First-principles data

Calculations on WMo3Se4Te4 (Imm2, no. 44) (+1.5% (010) biaxial strain) with GGA-PBE yield a directional harmonic mean hole mass ⟨1/m_h*⟩⁻¹ of 1.100 m0.